The reaction O-H* + InMe3 → O-InMe2* + CH4 (first ligand exchange) on dried amorphous SiO2, with strained, exposed Si and 1.4 free OH per nm² (1.45 nm² cell) was studied in HSE06-D3(BJ)//r2SCAN+rVV10 with a CCSD(T) cluster correction (remark: not checked against measurements; may bind too strongly, as part of the slab is held; one patch of a glass that a learned potential made), where its adsorption energy E_ads of the reactant (negative = exothermic) equals -0.93 eV.